{"formula": "Au4Ag", "sg": "I4/mmm", "xc": "r2SCAN meta-GGA", "volume [Å³ per atom]": 17}
{"formula": "La2NiCuC", "sg": "P4/mmm", "xc": "DFT (PBEsol)", "formation energy [eV per atom]": -0.2}
{"formula": "NbOsP", "sg": "F-43m", "xc": "DFT (PBEsol)", "longitudinal speed of sound in a polycrystal [km/s]": 5.583, "transverse speed of sound in a polycrystal [km/s]": 2.673, "elastic Debye temperature [K]": 351.0}
{"formula": "ScRuNiIn", "sg": "F-43m", "xc": "DFT (PBEsol)", "volume [Å³ per atom]": 15}
{"formula": "KGaC2O6", "sg": "R-3", "case": "constrained to the KAlC2O6 lattice", "xc": "HSE12s", "calculated band gap [eV]": 6.5}
{"formula": "K3LuNb2O8", "sg": "P-3m1", "xc": "r2SCAN meta-GGA", "volume [Å³ per atom]": 17}
{"formula": "YSc2Al3N6", "sg": "P3m1", "xc": "DFT (PBEsol)", "remark": "without LO-TO splitting", "highest zone-center phonon frequency [cm⁻¹]": 706}
{"formula": "MgBeCu2F8", "sg": "P-1", "xc": "BEEF-vdW", "remark": "doubtful", "hole mass (harmonic mean over directions) [m_e]": 6.166}
{"formula": "Ti3Cu4", "sg": "I4/mmm", "case": "-2% biaxial strain in the (001) plane", "xc": "DFT (PBEsol)", "remark": "without LO-TO splitting", "highest zone-center phonon frequency [cm⁻¹]": 326}
{"formula": "Rh2ZnAl", "sg": "P4/mmm", "xc": "AM05", "density of states within about 0.2 eV of the Fermi level [states/eV per atom]": 0.276, "mean Fermi velocity [10⁵ m/s]": 7.237}
{"formula": "KSi", "sg": "P3m1", "xc": "r²SCAN+D3(BJ)", "density of states within about 0.2 eV of the Fermi level [states/eV per atom]": 0.299, "mean Fermi velocity [10⁵ m/s]": 3.441}
{"formula": "Cs2SrGe2Se2S2", "sg": "C2/m", "case": "constrained to the Cs2SrSn2Se2S2 lattice", "xc": "DFT (PBEsol)", "remark": "without LO-TO splitting", "highest zone-center phonon frequency [cm⁻¹]": 313}
{"formula": "Na2Ca2SbBi", "sg": "P4mm", "xc": "r2SCAN meta-GGA", "remark": "doubtful", "hole mass (harmonic mean over directions) [m_e]": 1.238}
{"formula": "PbTa2O6", "sg": "C2/m", "xc": "MACE-MPA-0 (machine-learned potential)", "volume [Å³ per atom]": 15}
{"formula": "wurtzite MgTe", "sg": "P63mc", "xc": "DFT (PBEsol)", "transverse speed of sound in a polycrystal [km/s]": 1.718, "elastic Debye temperature [K]": 178.8}
{"formula": "Ag2CdSiS4", "sg": "Pmn21", "case": "+1.2% biaxial strain parallel to (010)", "xc": "DFT (PBEsol)", "volume [Å³ per atom]": 22}
{"formula": "Nb4N5", "sg": "I4/m", "xc": "r2SCAN meta-GGA", "lowest optical phonon at the zone centre (negative if imaginary) [cm⁻¹]": 126.3}
{"formula": "MgSe", "sg": "Cmc21", "xc": "DFT (PBEsol)", "shear modulus (Hill average) [GPa]": 14.60, "Young's modulus (Hill average) [GPa]": 39.76, "highest zone-centre vibration of the computed cell [cm⁻¹]": 311.0, "Poisson's ratio (Hill average)": 0.362, "longitudinal speed of sound in a polycrystal [km/s]": 4.535, "transverse speed of sound in a polycrystal [km/s]": 2.110}
{"formula": "In2Ga4AlP7", "sg": "Imm2", "case": "+2% [100] uniaxial strain", "xc": "DFT (PBEsol)", "energy relative to the unstrained cell [meV/atom]": 3.055, "uniaxial stress, positive in tension [GPa]": 2.249}
{"formula": "Hg4SSeTe2", "sg": "Amm2", "xc": "DFT (PBEsol)", "formation energy [eV per atom]": -0.1}
{"formula": "Ba3Sr3Se2Te4", "sg": "C2", "xc": "HSE06 hybrid DFT", "remark": "doubtful: it includes the strain energy of another functional's geometry", "energy of mixing from Sr3SeTe2 and Ba3SeTe2 in the Immm structure [meV/atom]": 12.41}
{"formula": "Mg2Sc3Ag", "sg": "P4/mmm", "xc": "PET-OMat-S (machine-learned potential)", "volume [Å³ per atom]": 22}
{"formula": "TiTa2W3", "sg": "P4/mmm", "xc": "optB88-vdW", "remark": "doubtful: it includes the strain energy of another functional's geometry", "formation energy [eV per atom]": 0.0}
{"formula": "YInSe2", "sg": "R3m", "xc": "HSE06 hybrid DFT", "calculated smallest direct gap [eV]": 2.337}